Simulation summary

Q: What does ωB97M-V//ωB97X-D3(BJ) give for the gas-phase dissociation Zr(CH2Ph)Cl3 → Zr(CH2Ph)Cl2 + Cl (remark: not checked against measurements)?
A: The bond cleavage energy at 0 K is 4.77 eV.

Q: What does ωB97M-V//ωB97X-D3(BJ) give for the gas-phase dissociation ZnMeI → ZnI + CH3 (remark: not checked against measurements)?
A: The bond cleavage energy at 0 K is 3.09 eV.

Task: estimate the B2GP-PLYP-D3(BJ)//ωB97X-D3(BJ) result for the gas-phase dissociation SiMe3(NEtMe) → SiMe3 + NEtMe (remark: not checked against measurements).
Answer: bond cleavage energy at 0 K 4.01 eV

Task: estimate the ωB97M-V//ωB97X-D3(BJ) result for the gas-phase dissociation CrO2F2 → CrOF2 + O (remark: not checked against measurements; unsure, as CCSD(T) disagrees; the double hybrid and the other functionals disagree).
Answer: bond cleavage energy at 0 K 3.43 eV

Task: estimate the PBE0-D3(BJ)//ωB97X-D3(BJ) result for the reaction BF3(NH3)(g) → BF3(g) + NH3(g) (remark: not checked against measurements).
Answer: bond cleavage energy at 0 K 0.87 eV

Q: What does B2GP-PLYP-D3(BJ)//ωB97X-D3(BJ) give for the reaction YH2(NH2)(g) → YH2(g) + NH2(g) (remark: not checked against measurements)?
A: The bond cleavage energy at 0 K is 4.35 eV.

Task: estimate the B2GP-PLYP-D3(BJ)//ωB97X-D3(BJ) result for the gas-phase dissociation SnCl2(OMe) → SnCl2 + OCH3 (remark: not checked against measurements).
Answer: bond cleavage energy at 0 K 1.28 eV

Task: estimate the CCSD(T)//ωB97X-D3(BJ) result for the gas-phase dissociation AlMe3(OH2) → AlMe2(OH2) + CH3 (remark: not checked against measurements).
Answer: bond cleavage energy at 0 K 3.67 eV

Task: estimate the CCSD(T)//ωB97X-D3(BJ) result for AlCl3(PH3) → AlCl2(PH3) + Cl (gas phase) (remark: not checked against measurements).
Answer: bond cleavage energy at 0 K 5.21 eV

Q: What does ωB97M-V//ωB97X-D3(BJ) give for the gas-phase dissociation HfH3Cl → HfH2Cl + H (remark: not checked against measurements)?
A: The bond cleavage energy at 0 K is 3.36 eV.

Task: estimate the PBE0-D3(BJ)//ωB97X-D3(BJ) result for the gas-phase dissociation Ir(Me-amd)(CO)2 → Ir(CO)2 + Me-amd (Me-amd: N,N'-dimethylacetamidinato) (remark: not checked against measurements).
Answer: bond cleavage energy at 0 K 4.33 eV

Task: estimate the ωB97M-V//ωB97X-D3(BJ) result for TiF2Cl2 → TiFCl2 + F (gas phase) (remark: not checked against measurements).
Answer: bond cleavage energy at 0 K 5.33 eV